According to ωB97M-V//r²SCAN+rVV10, the etch step *Ga + *NH2 + HF(g) → *Ga-F + NH3(g) (HF turning NH2 into NH3) on GaN(0001) surface with 3/4 ML NH₂ and 1/4 ML NH₃ atop the surface Ga atoms (periodic surface cell, 1.05 nm² in area) (remark: not checked against measurements; includes a rearrangement after desorption; the polar slab has an unscreened field) has a product desorption energy of -1.20 eV.
At the B3LYP-D4/C-PCM level, the second intermediate in the aqueous cleavage of the B-O bond of B(OH)2-OSi(OH)3 (a cluster model of borosilicate glass) by NH2OH (by its O) (3 further explicit waters, etchant at 1 mol/L, associative path; at this point: adduct) shows a length of the B–O bond to the leaving group of 1.640 Å.
According to r²SCAN+rVV10, an unsupported (110) slab of rutile TiO₂ (space group P42/mnm) containing 4 cation layers (double-sided adsorption, 4 HF per side per (2×1) cell of 38 Å²) (remark: not checked against measurements) has a layer-resolved ECoN averaged over both slab faces, cation layer 1 from the surface of 5.8 and a layer-resolved ECoN averaged over both slab faces, cation layer 2 from the surface of 5.9.
According to r2SCAN meta-GGA, an In atom (bonded to 6 O; 3.41 Å from the defect) at an O vacancy holding one H (charge -1; as H on metal; the missing O was bonded to 3 In and 1 Zn; nearest metals In at 1.7 Å, Zn at 2.1 Å, In at 2.5 Å, In at 2.6 Å and In at 3.4 Å) in amorphous In-Ga-Zn oxide (In:Ga:Zn = 5:1:3) (remark: not checked against measurements; a learned potential made the glass; it may ionize in a larger cell; metals trap two of the electrons, and in HSE06 such forms are almost never as stable as charge +1; without the cell's charged background, about 0.2 eV higher per unit of positive charge; with the core hole its sign may differ) has an In 1s XPS binding energy shift (initial-state approximation) referenced to the mean of all In sites in the defect-free film of 0.03 eV and an In 1s binding energy shift in the initial-state approximation, relative to the same atom without the defect of 0.06 eV.
At the r²SCAN on r²SCAN+rVV10 geometries level, a C atom (in C6H10; bonded to 2 H and 2 C; one of 2 alike) of reacted 3-hexyne (inserted into a surface Si-N bond) on non-crystalline Si₃N₄ functionalized with NH₂ at 4.3 groups/nm² and NH at 4.3 groups/nm² (surface coverage 0.86 nm⁻²) (remark: one small patch, and a learned potential made the glass; the surface is metastable, as it has a lower form; other products may be lower) shows a Bader charge on C in the ground state of 0.06 e, a final-state Bader charge of C, including the core-hole charge of -1.06 e, a gain in QTAIM electron population of the adsorbate due to the core hole (exaggerates the charge transfer) of 0.25 and a peak-to-peak variation of the initial-state carbon 1s shift among like atoms of 0.06 eV.
At the transition-state theory on HSE06-D3(BJ)//r²SCAN+rVV10 level, the etch step (*Si)2(*SiCl)Si• + CHF3(g) → (*Si)2(*SiCl)SiF + CHF2(g) (the dangling bond taking F from CHF3) on Si(100)-(2×1), with one Cl on each dimer atom (1.18 nm² cell) (remark: this method missed its lab check on barriers; its electronic state is in doubt; semilocal DFT tends to lower or remove radicals' barriers) shows a log10 of the reaction rate per free site in s⁻¹ from the gas phase at 1 Torr and 25 °C of -14.6, a log10 of the reaction rate per free site in s⁻¹ from the gas phase at 1 Torr and 250 °C of -7.1, a log10 of the reaction rate per free site in s⁻¹ from the gas phase at 1 Torr and 600 °C of -2.8, a log₁₀ of the surface reaction rate constant k (s⁻¹) from the adsorbed state at 25 °C of -6.5 and a log₁₀ of the surface reaction rate constant k (s⁻¹) from the adsorbed state at 250 °C of 1.8.
At the HISS level, N on O's site in amorphous In-Ga oxide (In:Ga = 3:1) (at an O site originally bonded to Ga at 1.89 Å, Ga at 1.98 Å, In at 2.15 Å, In at 2.45 Å) (remark: a learned potential made the glass; not checked against measurements, and a related check on crystals missed; one site in one model) shows an incorporation energy of ½N₂ into the O vacancy (initial charge 0, final charge -1, Fermi energy at the CBM, negative if exothermic) of -0.61 eV and an incorporation energy of ½N₂ into the O vacancy (initial charge +2, final charge -1, Fermi energy at the CBM, negative if exothermic) of 0.38 eV.
According to scalar-relativistic CCSD(T), the isolated neutral Ni–I diatomic system (zero of energy at infinitely separated atoms, lowest electronic state obtained) (remark: not checked against measurements) has an E_int at R = 0.3 Å of 9112.1 eV, an E_int at R = 0.9 Å of 259.0 eV, an E_int at R = 1 Å of 157.0 eV, an E_int at R = 1.1 Å of 96.44 eV, an E_int at R = 1.2 Å of 60.46 eV and an E_int at R = 1.3 Å of 38.18 eV.
According to PBE0-D3(BJ), the gas-phase reaction CoI2 → CoI + I (remark: spin-orbit coupling is treated only roughly) has a bond dissociation enthalpy at 298 K of 285.6 kJ mol⁻¹ and a reaction entropy ΔS_r (298 K, 1 bar) of 122 J/(mol K).
At the r²SCAN-D4/SMD//B3LYP-D4 level, the aqueous cleavage of the Si-O bond of SiH-O at a corner of the cage Si4O6, whose other corners bear H (a cluster model of hydrogen silsesquioxane) by OH⁻ (associative pathway, 3 additional explicit waters, etchant concentration 1 mol/L) (remark: this method missed its lab check; in ωB97M-V/SMD it lies below a neighboring minimum, so is no barrier from that side) shows a Gibbs free energy of TS2 (2 H transfers) relative to the separated reactants at 25 °C of 11.7 kJ mol⁻¹.
At the r2SCAN meta-GGA level, InP (F-43m) with Ge on 3.12% of the P sites (6.1×10²⁰ cm⁻³) (periodic array of neutral dopants, at the undoped r2SCAN+rVV10 lattice, no spin-orbit coupling) (remark: not checked against measurements) shows a number of valence-band holes per acceptor of 1.
According to HSE06 ΔSCF on r²SCAN+rVV10 geometries, a surface O atom (bonded to H and 2 Hf; donating an H bond to F; 0.1 Å above the adsorbate-free surface's top heavy atom) beside reacted HF (split into F (on Hf) and H (on O)) on bare monoclinic-phase HfO₂ (001) substrate (surface coverage 0.95 nm⁻²) (remark: its lab check passed, but had no case like this; the surface is metastable, as it has a lower form; other products may be lower) has an E_B(O 1s) (adsorbate-free surface E_vac = 0, calibrated to one experimental line) of 537.49 eV and a ΔE_B(O 1s) relative to the substrate line of 1.45 eV.
According to HSE06 on r²SCAN geometries, an O atom (bonded to 2 Ga and 1 Zn; 3.08 Å from the defect) at interstitial H (charge -1; as H on metal; nearest metals Ga at 1.6 Å, Ga at 2.4 Å, Ga at 2.7 Å, Ga at 2.8 Å and Zn at 3.4 Å) in amorphous In-Ga-Zn oxide (In:Ga:Zn = 1:2:1) (remark: such values missed their lab check; a learned potential made the glass; usually not the lowest form at this charge) has a ¹⁷O C_Q of 5.72 MHz.
At the HSE06 hybrid DFT level, an iridium dopant on a gallium site in IGZO (P2/m, no. 10) (Ga and Zn ordered in rows, charge +3, spin 1/2, about Cs symmetry, nucleus: Ga with 4 O at 1.85 to 1.94 Å, 3.24 Å from the atom with the most spin) (remark: the isotropic part lacks core polarization) shows an isotropic hyperfine parameter a(⁶⁹Ga) of -3.21 MHz and an axial hyperfine coupling constant b of ⁶⁹Ga (with A∥ = a + 2b) of 0.29 MHz.
According to ωB97M-V without VV10//ωB97X-D3(BJ), gaseous Ni(PF3)3 (name: tris(trifluorophosphine)nickel) has a μ of 0.07 D.
According to r2SCAN meta-GGA, an O atom (bonded to 1 Ga and 3 Zn at 1.84 to 2.11 Å) in amorphous In-Ga-Zn oxide (In:Ga:Zn = 1:3:6) (defect-free, quenched sample 4) (remark: such values missed their lab check; a learned potential made the glass) has a ¹⁷O C_Q of -3.45 MHz and an asymmetry parameter η of the electric field gradient tensor of 0.36.